DFT (r2SCAN) predicts that CuMg14Sn in #187 has a states at the Fermi level of 0.38 per eV per atom.
DFT (r2SCAN) gives Mg3Rh3Si8 in #216 a states at the Fermi level of 0.39 per eV per atom.
DFT (r2SCAN) gives CoSc2Si3 in #8 a states at the Fermi level of 0.55 per eV per atom.
DFT (r2SCAN) predicts that Ba2Ge3Zn5 in #72 has a states at the Fermi level of 0.30 per eV per atom.
DFT (r2SCAN) predicts that Ca2LaZn2 in #63 has a states at the Fermi level of 0.61 per eV per atom.
DFT (r2SCAN) predicts that Fe6HoSn6 in #71 has a states at the Fermi level of 0.38 per eV per atom.
DFT (r2SCAN) predicts that Ni2Pt6Zn in #136 has a states at the Fermi level of 0.71 per eV per atom.
DFT (r2SCAN) predicts that FeIr4Zn2Zr in #123 has a states at the Fermi level of 0.20 per eV per atom.
DFT (r2SCAN) predicts that V3AuN in Pm-3m has a states at the Fermi level of 0.72 per eV per atom.
r²SCAN+rVV10 predicts that Bi9I2 in #11 has a states at the Fermi level of 0.26 per eV per atom.
DFT (r2SCAN) gives Ta2Ni9Ag in P4/mmm a states at the Fermi level of 0.26 per eV per atom.
DFT (r2SCAN) gives HfVCr in Imma a states at the Fermi level of 1.44 per eV per atom.
DFT (r2SCAN) predicts that Pt2RhSn3Y3 in #189 has a states at the Fermi level of 0.39 per eV per atom.
DFT (r2SCAN) gives LiMgPd4Sn2 in R-3m a states at the Fermi level of 0.35 per eV per atom.
DFT (r2SCAN) gives Ca2Au4ZnAl3 in P-4m2 a states at the Fermi level of 0.46 per eV per atom.
DFT (r2SCAN) gives MnPTa in #62 a states at the Fermi level of 0.49 per eV per atom.
DFT (r2SCAN) gives OsV7 in #139 a states at the Fermi level of 1.02 per eV per atom.
DFT (r2SCAN) gives CuGa2 in #140 a states at the Fermi level of 0.34 per eV per atom.
DFT (r2SCAN) gives Ga3RhSr4 in #25 a states at the Fermi level of 0.62 per eV per atom.
r²SCAN+rVV10 gives BiLaSn2 in #123 a states at the Fermi level of 0.58 per eV per atom.
DFT (r2SCAN) gives ScGe2 in I41/amd a states at the Fermi level of 0.40 per eV per atom.
r²SCAN+rVV10 gives GeLa2Te in #166 a states at the Fermi level of 0.085 per eV per atom.
DFT (r2SCAN) gives Ru2Rh5Pt2 in P-1 a states at the Fermi level of 1.12 per eV per atom.
DFT (r2SCAN) predicts that Zr3Mn2Ni4 in P-1 has a states at the Fermi level of 0.82 per eV per atom.
DFT (r2SCAN) gives GaNb2Pd9 in #123 a states at the Fermi level of 0.76 per eV per atom.
DFT (r2SCAN) predicts that Nb6PtSb in Pm-3 has a states at the Fermi level of 1.40 per eV per atom.
DFT (r2SCAN) predicts that Ge6La4Mg7 in #12 has a states at the Fermi level of 0.29 per eV per atom.
DFT (r2SCAN) predicts that Bi2Hf3IrZr3 in #189 has a states at the Fermi level of 0.59 per eV per atom.
r²SCAN+rVV10 gives I6Pu2Y in #12 a states at the Fermi level of 0.69 per eV per atom.
DFT (r2SCAN) gives BiPd7 in #225 a states at the Fermi level of 1.18 per eV per atom.
DFT (r2SCAN) gives La2MgIr3Sn4 in P-4m2 a states at the Fermi level of 0.59 per eV per atom.
DFT (r2SCAN) predicts that LaCoGe3 in Cmmm has a states at the Fermi level of 0.47 per eV per atom.